At the RPBE//rev-vdW-DF2 level, transfer of CO from adsorbed Ir(CO) to the Ir(100) surface, leaving an Ir adatom shows an activation energy from the adsorbed reactant of 0.63 eV. At the rev-vdW-DF2 level, the reaction Hf(CH3)(NH3)Cp2* → Hf(CH3)Cp2* + NH3* on Hf/N-terminated HfN(100) (remark: this method missed its lab check) shows an activation energy from the adsorbed reactant of 0.44 eV. According to optB88-vdW//rev-vdW-DF2, the reaction Ru(Me-amd)2(CO)2* → Ru(Me-amd)2(CO)* + CO* on Ru(0001) precovered with 5.7 CO per nm² (1.59 nm² cell, Me-amd: N,N'-dimethylacetamidinate) (remark: the same calculation in rev-vdW-DF2 missed its lab check on clean surfaces' barriers) has an activation energy from the adsorbed reactant of 0.39 eV and a transition-state level on the energy profile, with the gas-phase reactant as zero of -3.90 eV. According to r²SCAN+rVV10//rev-vdW-DF2, the elementary step AlH₂(CH₂CHCH₂)* + * → AlH₂* + CH₂CHCH₂* on Al-terminated NiAl(100) (remark: the same calculation in rev-vdW-DF2 missed its lab check; the saddle has no imaginary mode on a rigid slab; the barrier may be too low, as DFT didn't follow the whole path) has an activation energy from the adsorbed reactant of 0.33 eV and a transition-state level on the energy profile, with the gas-phase reactant as zero of -3.25 eV. According to optB88-vdW//rev-vdW-DF2, the dissociation of SiCl₃N(C(CH₃)(NCH₃))(CH₃)* into Me-amd* and SiCl₃* on Co/Si-terminated CoSi₂(110) (Me-amd: N,N'-dimethylacetamidinate) (remark: the same calculation in rev-vdW-DF2 missed its lab check; a lower, chelated state may have been missed; the saddle is mainly another motion than the bond's breaking) has an activation energy from the adsorbed reactant of 0.73 eV. According to r²SCAN+rVV10//rev-vdW-DF2, the surface reaction CH₃OH(ads) → CH₂OH(ads) + H(ads) on Rh(111) precovered with 1.9 ethylcyclopentadienyl groups per nm² (1.57 nm² cell) (remark: the same calculation in rev-vdW-DF2 missed its lab check on clean surfaces' barriers; the slab's lower magnetic state isn't used) has an activation energy from the adsorbed reactant of 0.87 eV, an Ea of the reverse step, with the products adsorbed apart as the reference of 1.05 eV and a transition-state level on the energy profile, with the gas-phase reactant as zero of 0.19 eV. At the r²SCAN+rVV10//rev-vdW-DF2 level, the reaction Al(CH3CH(CH2)CH3)3* → Al(CH3CH(CH2)CH3)2* + CH3CH(CH2)CH3* on Al/Sc-terminated Al3Sc(111) precovered with 2.5 CH3CH(CH2)CH3 per nm² (2.03 nm² cell) (remark: the same calculation in rev-vdW-DF2 missed its lab check on clean surfaces' barriers) shows an activation energy from the adsorbed reactant of 0.29 eV and a transition-state energy relative to that on the clean surface, both referenced to the gas phase of 0.38 eV. At the rev-vdW-DF2 level, the reaction Ti(CH3NCH2)(N(CH3)2)3* → Ti(N(CH3)2)3* + CH3NCH2* on Si/Ti-terminated C54-TiSi2(131) (axes a < b < c) (remark: this method missed its lab check) shows an activation energy from the adsorbed reactant of 0.32 eV. At the rev-vdW-DF2 level, the reaction Ni(CH2CHCH2)(Cp)* → Ni(CH2CHCH2)* + (Cp)* on Si-terminated NiSi2(111) precovered with 5.2 I per nm² (1.15 nm² cell) (remark: this method missed its lab check on clean surfaces' barriers; DFT didn't follow the whole path) shows an activation energy from the adsorbed reactant of 0.99 eV. At the rev-vdW-DF2 level, the dissociation of adsorbed SiCl₄ into adsorbed SiCl₃ and adsorbed Cl on the Si-terminated (101̄2) surface of NbSi₂ precovered with 9.1 Cl per nm² (1.53 nm² cell) (remark: this method missed its lab check on clean surfaces' barriers; the surface itself rearranges; the layer rearranges into a lower form than its reference; the layer has a lower arrangement that the search missed; the barrier may be too high, as the path starts above the reactants' lowest state; counts from the reactant's rearranged layer; the top may be too high, as its layer is in a higher form than the reactant's; the search may have missed a lower arrangement of the layer; may include a further rebuilding of the surface; the barrier may be too low, as DFT didn't follow the whole path) shows an activation energy from the adsorbed reactant of 2.15 eV. According to optB88-vdW//rev-vdW-DF2, the reaction IrCl* → Ir* + Cl* on Al/Ir-terminated IrAl(110) precovered with 6.8 Al(CH3) per nm² (1.02 nm² cell) (remark: the same calculation in rev-vdW-DF2 missed its lab check on clean surfaces' barriers; only an estimate, as no saddle converged) has an activation energy from the adsorbed reactant of 1.91 eV and a transition-state energy relative to that on the clean surface, both referenced to the gas phase of -0.65 eV. According to optB88-vdW//rev-vdW-DF2, the reaction PF* → F* + P* on Al-terminated Ni2Al3(10-11) (remark: the same calculation in rev-vdW-DF2 missed its lab check) has an activation energy from the adsorbed reactant of 0.35 eV. According to optB88-vdW//rev-vdW-DF2, Ta(CH₃O)₅(NH₂)* decomposition to Ta(CH₃O)₅* and NH₂* over the N-terminated (101̄1) facet of epsilon-TaN (remark: the same calculation in rev-vdW-DF2 missed its lab check) has an activation energy from the adsorbed reactant of 0.29 eV. At the rev-vdW-DF2 level, the reaction Ru(acac)2(CO)2* → Ru(acac)(CO)2* + acac* on Al-terminated RuAl(100) precovered with 1.9 acac per nm² (1.61 nm² cell, acac: acetylacetonate) (remark: this method missed its lab check on clean surfaces' barriers; an adsorbed state may be short-lived; the barrier may be far too high, as the path may not begin at the reactant's lowest pose) shows an activation energy from the adsorbed reactant of 1.50 eV. According to r²SCAN+rVV10//rev-vdW-DF2, the reaction [CH3][N]1[SiH]2[N]([CH3])[C]12[CH3]* → cyclo[C(CH3)N(CH3)SiHN(CH3)]* on Ni(111) (remark: the same calculation in rev-vdW-DF2 missed its lab check; it probably has a faster way to split; further bonds break past the saddle; the top lies below the separated reactants or products) has an activation energy from the adsorbed reactant of 0.57 eV and a transition-state level on the energy profile, with the gas-phase reactant as zero of -3.33 eV. According to RPBE//rev-vdW-DF2, the elementary step CCCC(CF)O* → CCCC(C)O* + F* on the Al/Cu-terminated η2-CuAl(001) surface, with cell axes ordered b < c < a (remark: the surface itself rearranges) has an activation energy from the adsorbed reactant of 0.43 eV.